Simulation summary

| compound | case | functional | remark | result |
|---|---|---|---|---|
| (101)-oriented α-cristobalite SiO2 with single ≡Si–OH groups at a surface concentration of 4.9 nm⁻² | reaction O-H* + MoOCl4 → O-MoCl4(OH)*, in-plane cell area 1.63 nm² | ωB97M-V//r2SCAN+rVV10 | not checked against measurements | ΔE_rxn (separated reactants → adsorbed products) -0.05 eV |
| the reaction CH3C(O)CHCCHCH* → CH3C(O)CHCCHC* + H* on Ir(111) | - | RPBE//rev-vdW-DF2 | not checked against measurements | reaction energy with each species adsorbed separately 0.09 eV |
| loss of one H atom from adsorbed CH3C(C)CHC(C)CH3 to the Ru(0001) surface, leaving CH3C(C)CHC(C)CH2* and H* | - | RPBE//rev-vdW-DF2 | not checked against measurements | reaction energy with each species adsorbed separately 0.34 eV |
| a-Al2O3 | reaction Al-O + HBr → Al-Br + H-O of one molecule with one Al-O bond, site-averaged over 3 representative bonds | PBE0-D3(BJ) on r2SCAN+rVV10 geometries | the same calculation in r2SCAN+rVV10 missed its lab check on reaction energies; a learned potential made the glass; the search is unsure in glasses with a metal; many such bonds gave no path; at some sites the attacked bond doesn't fully break | reaction energy relative to the gas-phase molecule and the pristine glass (negative = exothermic) 2.09 eV |
| bare W(110) | reaction SiH2I2 → SiH2I* + I* at a full inhibitor layer of (dimethylamino)trimethylsilane (bound by SiMe3(NMe2) → SiC5H14N* + ½ H2; 2.0 per nm²), 1.48 nm² cell | optB88-vdW//r2SCAN+rVV10 | not checked against measurements; other bonds change too; the inhibitors move aside, over an unknown barrier | ΔE_rxn (separated reactants → adsorbed products) -3.42 eV |
| reaction Mo(NH2)(Cp)* → MoCp(NH)* + H* on Mo/N-terminated β-Mo2N(001) | - | RPBE//rev-vdW-DF2 | this method puts whole depositions too far uphill | reaction energy with each species adsorbed separately -0.42 eV |
| the reaction SiHF* → SiH* + F* on Mo(111) | - | rev-vdW-DF2 | not checked against measurements | reaction energy with each species adsorbed separately -0.33 eV |
| elementary step AlH2* + * → AlH* + H* on θ-CuAl2(001) with Al termination | - | rev-vdW-DF2 | this method puts whole depositions too far uphill | reaction energy with each species adsorbed separately 0.18 eV |
| CH2NH2* fragmentation step giving CH2* + NH2* on an Cu(111) slab | - | RPBE//rev-vdW-DF2 | not checked against measurements | reaction energy with each species adsorbed separately 0.67 eV |
| Al(C2H5)* + H* -> Al* + C2H6* on RhAl(110) (Al/Rh termination) | - | r2SCAN+rVV10//rev-vdW-DF2 | this method puts whole depositions too far uphill | reaction energy with each species adsorbed separately 0.71 eV |
| SiHN(CH3)2* → N(CH3)2* + SiH* on Si-terminated CoSi2(111) | - | rev-vdW-DF2 | not checked against measurements | reaction energy with each species adsorbed separately 0.00 eV |
| Si(100)-(2×1), with one H on each dimer atom, carrying the product of MoO2Br2 → MoOBr2(H)* + O* (with what it took from the surface in brackets) | reaction MoHOBr2* + H2 → MoH2Br2(OH)*, in-plane cell area 1.18 nm² | r2SCAN+rVV10 | not checked against measurements | ΔE_rxn (separated reactants → adsorbed products) 0.52 eV |
| the reaction SiH2Cl2* → SiHCl2* + H* on Si-terminated ZrSi2(021) (axes c < a < b) | - | RPBE//rev-vdW-DF2 | not checked against measurements | reaction energy with each species adsorbed separately -1.04 eV |
| H atom transfer from adsorbed CH3NH to the Al-terminated RuAl(100) surface, leaving CH2NH* | - | RPBE//rev-vdW-DF2 | not checked against measurements | reaction energy with each species adsorbed separately 0.66 eV |
| fluorine transfer from adsorbed Ta(NH2)F4 to the N-terminated ε-TaN(10-11) surface to form adsorbed Ta(NH2)F3 | - | RPBE//rev-vdW-DF2 | this method puts whole depositions too far uphill | reaction energy with each species adsorbed separately -0.99 eV |
| NiSi(010) surface step C2H5(ad) → C2H4(ad) + H(ad) (Ni/Si-terminated, cell edges b < a < c) | - | optB88-vdW//rev-vdW-DF2 | not checked against measurements | reaction energy with each species adsorbed separately -0.40 eV |
| surface reaction Ti(NH3)Cl2_ads → TiCl2_ads + NH3_ads at the N/Ti-terminated (100) surface of TiN | - | rev-vdW-DF2 | this method puts whole depositions too far uphill | reaction energy with each species adsorbed separately 0.06 eV |
| loss of one H atom from adsorbed CHCHCCHCHC to the Ni(111) surface, leaving CCHCHCCHC* and H* | - | rev-vdW-DF2 | not checked against measurements | reaction energy with each species adsorbed separately 0.02 eV |
| the reaction cyclo[C(CH2)CCCHCH]* → CH2C(C)CHCHC* on Sc/Si-terminated ScSi(010) (axes c < a < b) | - | optB88-vdW//rev-vdW-DF2 | not checked against measurements | reaction energy with each species adsorbed separately 0.46 eV |
| SiFI* ⟶ SiF* + I* at the Ni-terminated (100) facet of δ-phase Ni2Si (lattice constants b < a < c) | - | optB88-vdW//rev-vdW-DF2 | not checked against measurements; an adsorbate has partly split | reaction energy with each species adsorbed separately -0.26 eV |
| a-Na2Si2O5 | reaction Si-O + H2O → Si-OH + H-O of one molecule with one Si-O bond, one site chosen for a low-lying TS, bond length 1.57 Å, attacked Si neighbors: 4 O, leaving O neighbors: 1 Si + 3 Na, angles to the bond: 92°, 100°, 147° | PBE0-D3(BJ) on r2SCAN+rVV10 geometries | the same calculation in r2SCAN+rVV10 missed its lab check on reaction energies; a learned potential made the glass; other bonds change too; the search is unsure in glasses with a metal; the attacked bond doesn't fully break | reaction energy relative to the gas-phase molecule and the pristine glass (negative = exothermic) -0.76 eV |
| the reaction Al(CH3CH(CH2)CH3)(Cp)* → Al(Cp)* + CH3CH(CH2)CH3* on Al-terminated Al3Ti(110) | - | rev-vdW-DF2 | this method puts whole depositions too far uphill | reaction energy with each species adsorbed separately 0.06 eV |
| SiOCN (amorphous, 11 at% H, model formula Si40O40N18C10H14) | reaction Si-O + H2 → Si-H + H-O of one molecule with one Si-O bond, at one 1.68 Å bond picked for a low transition state, with the attacked Si bonded to 2 O, 1 N and 1 C, and the leaving O to 2 Si at an angle of 153° to the bond | rev-vdW-DF2 on r2SCAN+rVV10 geometries | the same calculation in r2SCAN+rVV10 missed its lab check on reaction energies; the glass is a bond-switching model | reaction energy relative to the gas-phase molecule and the pristine glass (negative = exothermic) 0.69 eV |
| Cu2O(100) with a bridging OH density of 5.6 nm⁻², as a model of the native oxide on Cu | reaction [C4H12NSi]* + Ru(tmm)(CO)3 → [C4H12NSi]Ru(tmm)(CO)2* + CO (Ru(tmm)(CO)3 = tricarbonyl(trimethylenemethane)ruthenium) at a full inhibitor layer of bis(dimethylamino)dimethylsilane (bound by SiMe2(NMe2)2 + H* → SiC4H12N* + C2H7N; 1.4 per nm²), in-plane cell area 1.43 nm² | r2SCAN+rVV10 | not checked against measurements | ΔE_rxn (separated reactants → adsorbed products) 0.55 eV; ΔEr for non-interacting reactants going to non-interacting products 0.83 eV |